Simulation summary

With DFT-HSE06, we obtain for vanadium at the Ta position in ordered YTa0.5Nb0.5O4 in Cm, #8 (substitution level 1/4) a ΔE_sub of 2.55 eV.
Calculations on Be at the S position (Be_S) (site 1 of 3) in Cu2C3S3 in P-1, #2 (substitution level 1/12) with DFT-r2SCAN yield a ΔE_sub of 2.01 eV.
Calculations on Hf at the Ta position (Hf_Ta) in 1T-tantalum disulfide in P-3m1, #164 (substitution level 1/9) with PET-OMAD-S (machine-learned potential) (remark: doubtful: it includes the strain energy of another functional's geometry) yield a ΔE_sub of -1.25 eV.
With WC, we obtain for Pt at the Cu position (Pt_Cu) in Co3CuAl4 in P2/m, #10 (substitution level 1/4) (remark: doubtful: it includes the strain energy of another functional's geometry) a ΔE_sub of -1.27 eV.
Calculations on Hf at the Zr position (Hf_Zr) in Mg3Zr2 in R-3m, #166 (substitution level 1/14) with DFT-HSE06 yield a ΔE_sub of -0.01 eV.
With DFT-PBEsol, we obtain for Hf at the Ti position (Hf_Ti) in TiV7 in R-3m, #166 (substitution level 1/4) a ΔE_sub of 0.53 eV.
With DFT-HSE06, we obtain for Sr at the Na position (Sr_Na) in NaLi2CrO4 in I-42m, #121 (substitution level 1/4) (remark: doubtful: it includes the strain energy of another functional's geometry) a ΔE_sub of -1.92 eV.
With vdW-DF2, we obtain for Mo substituting for Ta in TaNb5C3 in R3 (1 in 4) a ΔE_sub of 0.75 eV.